Computed values

a shorted capacitor of polar (Pca21) ZrO2 (001) between W(110) electrodes, 8 cation planes thick, bcc W strained to fit the film, abrupt single-domain model, polarization counted from cubic fluorite, with 1/2 H added for each outermost cation at its top interface, at the top electrode by PBEsol with a finer k-mesh on r2SCAN+rVV10 geometries (remark: the same calculation in r2SCAN+rVV10 missed its lab check; includes any change in the interface's bonding) -> change in electron barrier height on polarisation reversal (pointing away from the electrode minus towards it) -0.16 eV
SiO2 on Si(001) (model 2), O atom (bonded to 2 Si at 1.62 to 1.64 Å with an angle of 133°; 2.6 Å from the defect's centre; 1.5 Å into the amorphous SiO2 from the interface) at interstitial H (charge 0; spin moment 1 μB; 0.1 Å into the Si from the interface) in a stack by HSE06 (remark: one small model of the interface) -> net charge on O from ground-state IAO population analysis -0.91 e
non-crystalline Ga-Zn oxide of metal composition Ga:Zn = 5:1, Ga atom (bonded to 5 O at 1.87 to 2.12 Å), no defects, quench #5 by HSE06 on r2SCAN geometries (remark: such values missed their lab check; a learned potential made the glass) -> C_Q(⁷¹Ga) -14.6 MHz
an extra Ti atom in hydrogenated amorphous silicon nitride (SiN:H) with 20% H, charge +1, mean over cells by DD-PBE0 on r2SCAN geometries (remark: not checked against measurements; the glass is a bond-switching model; charge or spin leaves the guest in some cells; a lower path may be missing) -> barrier for 10 Å migration out of its deepest site 3.60 eV